When rhombohedral SnS<sub>2</sub> [R-3m] (+1.5% uniaxial strain along [1-100]) is calculated with r²SCAN+D3(BJ), the lowest zone-center optical phonon frequency (negative if imaginary) is 22.95 1/cm.